Calculated properties

Calculations on substitutional tantalum (TaSi) in diamond cubic silicon (charge -1, spin 1, about Td symmetry, nucleus: Si with 4 Si at 2.34 to 2.36 Å, 3.89 Å from the atom with the most spin, mean of 12 alike) with HSE06 (remark: the isotropic part lacks core polarization) yield a Fermi-contact hyperfine coupling a for silicon-29 of -26.1 MHz and a ²⁹Si anisotropic hyperfine parameter b (with A∥ = a + 2b) of -0.70 MHz.